amorphous InGaZnO4 of low density (5.24 g/cm³), O atom (neighbours Ga at 1.91 Å (which has 4 O), In at 2.14 Å (5 O), In at 2.25 Å (6 O), In at 2.38 Å (5 O); 2.7 Å from the defect) at an O vacancy holding one H (charge +1; as H on metal; the missing O was bonded to 2 In and 1 Ga; nearest metals Ga at 1.8 Å, In at 2.3 Å, In at 2.4 Å, Ga at 3.3 Å and In at 3.4 Å) / LAK ΔSCF on r²SCAN geometries (remark: not checked against measurements; a learned potential made the glass; without the cell's charged background, about 0.2 eV higher per unit of positive charge) / core-level O 1s binding-energy shift (relative to its element's mean in the defect-free film) 0.19 eV